First-principles data

We ran rev-vdW-DF2 on ZrSn2PtS8 (space group P3m1) (+3% [1-100] uniaxial strain) (remark: doubtful) and found that its mean electron mass is 0.61 electron masses.

When Rb2MoOCl5 (space group I4mm) (-1% biaxial strain in the (110) plane) is calculated with LDA (remark: doubtful: the gap is so narrow that the bands may be inverted), the mean electron mass is 1.64 electron masses.

We ran optB86b-vdW on alpha-lead monoxide ([100]–[001] shear strain: +4.5%) and found that its mean electron mass is 0.31 electron masses.

When PICl6 (space group P-421m) is calculated with r²SCAN+rVV10, the mean electron mass is 2.88 electron masses.